Simulation summary

diamond-cubic germanium, Zn_i diffusion, q=0
functional: r²SCAN
remark: At the lowest form or the saddle a carrier is only weakly bound, and spreads over much of the supercell
E_m (3D): 0.68 eV

monoclinic hafnia (No. 14), substitutional zirconium impurity at the hafnium site adjacent to a substitutional carbon impurity at the oxygen site
functional: PBE0
remark: C_O–Zr_Hf(+6) has rearranged away from the named sites; C_O–Zr_Hf(+6) may not be converged; the host may rearrange around C_O(+6); C_O(+6) may not be converged
association energy (energy released on pairing) for C_O^{••••••} + Zr_Hf^{×} -> (C_O–Zr_Hf)^{••••••}: 0.01 eV

Al1 O3 Si1 (No. 162), oxygen vacancy defect
functional: r2SCAN with HSE06 band edges
zero-phonon line for electron capture in charge state +1: 4.57 eV
Franck-Condon shift d_FC for capture of an electron by a center of charge +1: 1.57 eV
⟨ħω⟩ (e⁻ capture, initial q = +1): 67 meV
Huang–Rhys factor (lower bound) for electron capture in the +1 charge state: 23.5
classical NMP barrier (e⁻ capture, initial charge state +1): 1.42 eV
emission maximum assuming radiative electron capture by a center of charge +1: 2.99 eV

C3 Fe3 Hf2 V4 (No. 15)
functional: r²SCAN
ΔE_f: -0.50 eV atom⁻¹

La2Zr2O7 (Fd-3m), Co on Zr's site
functional: r2SCAN with HSE06 band edges
remark: further charges may be stable
number of unpaired spins in charge state +3: 4
number of unpaired spins in charge state +2: 3
number of unpaired spins in charge state +1: 2
number of unpaired spins in charge state 0: 1
number of unpaired spins in charge state -1: 4
number of unpaired spins in charge state -2: 3

zinc blende gallium arsenide (No. 216), hydrogen interstitial defect adjacent to a gallium antisite on the arsenic site
functional: HSE06
remark: another spin is within 0.1 eV
total magnetic moment in charge state +1: 0 Bohr magnetons

Fe3 Ge2 V2 (No. 160), (01-15) facet, outermost layer Ge, subsurface Fe and V, from the bulk band edges
functional: HSE06
EA: 3.75 eV

C12H24MgO2 (No. 2), (1 1 1) facet, outermost layer H (out of H6C3), subsurface H, H2C (out of H8C5), H6C4 (out of H8C5), H, H5C3 (out of H6C3) and HO
functional: r2SCAN+rVV10
mean tensile surface stress (τ_11 + τ_22)/2: 0.0 N/m